Simulation summary

[PBEsol ΔSCF on r2SCAN+rVV10 geometries] bare Mo(110) surface, surface Mo atom (bonded to H and 10 Mo, and to Si of the adsorbate; 0.1 Å above the adsorbate-free surface's top heavy atom; one of 2 alike) beside reacted SiH2I2 (split into Si (on Mo), 2 × H (on Mo) and 2 × I (on Mo)), coverage 0.89 per nm² (remark: its lab check passed, but had no case like this; other products may be lower): Mo 3d5/2 binding energy (referenced to the Fermi level, calibrated to one measured line) = 227.74 eV, Mo 3d5/2 binding energy shift relative to the substrate peak = -0.15 eV